First-principles data

formula & system & theory & remark & Morse estimate of the anharmonic vibrational wave number [cm⁻¹] \\
\hline
α-cristobalite SiO2(101) with 4.9 single silanols per nm² & band of the O-H stretch of weakly hydrogen-bonded OH bonded to Si (the lower in wavenumber of 2 such; one mode per cell) at the reacting site after the step Sn-O-H* + HfCl4 → Sn-O-HfCl3* + HCl (earlier: SnCl4 binds at O-H and loses Cl as HCl, then H2O replaces the grafted group's Cl with OH, releasing HCl (three times)), 1.6 nm² cell & r2SCAN+rVV10 & such values missed their lab check in r2SCAN+rVV10; the product may have lower forms; rough for a hydrogen-bonded group & 3497 \\